Computed values

Calculations on Rb$_2$MgCl$_2$I$_2$ (I4/mmm, tetragonal) with DD-PBE0 yield a computed width of the largest electronic gap close to E$_F$ of 5.921 eV and a computed E$_{gap}$ (HOMO-LUMO) of 5.921 eV.
With PBEsol, we obtain for a neutral nitrogen vacancy defect in Ga$_2$AlBN$_4$ (P-42m, tetragonal) (32-atom host supercell) a computed width of the largest electronic gap close to E$_F$ of 2.532 eV and a computed E$_{gap}$ (HOMO-LUMO) of 0.105 eV.
Calculations on the neutral molybdenum self-interstitial in Ra$_2$MgMoO$_6$ (Fm-3m, cubic) (30-atom host supercell) with EV93 yield a computed width of the largest electronic gap close to E$_F$ of 1.235 eV and a computed E$_{gap}$ (HOMO-LUMO) of 0.000 eV.
With HSE06, we obtain for a neutral zinc vacancy defect in MgZn$_2$S$_3$ (Cmc2$_1$, orthorhombic) (48-atom host supercell) a computed width of the largest electronic gap close to E$_F$ of 3.270 eV, a computed E$_{gap}$ (HOMO-LUMO) of 0.000 eV, a net μ$_{spin}$ per cell of 2 μB and a maximum local spin moment of 0.337 μB.
Calculations on Ge8SSe2Te5 (P1) with WC (remark: doubtful: the cells may differ in a second way, such as a distortion that only some of them made, so their differences needn't come from the stated change) yield a computed width of the largest electronic gap close to E$_F$ of 0.339 eV.
With HLE16, we obtain for Cs substituting for K (next to 7 K and 4 P) in K5AuP2 (P63/mmc) (1 in 30) a computed width of the largest electronic gap close to E$_F$ of 1.681 eV and a computed E$_{gap}$ (HOMO-LUMO) of 1.681 eV.
With r2SCAN, we obtain for the neutral barium self-interstitial in Ba$_2$SrCaSe$_4$ (P2/m, monoclinic) (32-atom host supercell) (remark: doubtful: the moment doesn't fit the electron count, so bands are partly filled on this k-mesh) a computed width of the largest electronic gap close to E$_F$ of 2.143 eV and a computed E$_{gap}$ (HOMO-LUMO) of 0.000 eV.
With r2SCAN, we obtain for a neutral Mg-on-Ge antisite in MgGeP2O8 (C2/m) (48-atom cell) a computed width of the largest electronic gap close to E$_F$ of 3.985 eV and a computed E$_{gap}$ (HOMO-LUMO) of 0.406 eV.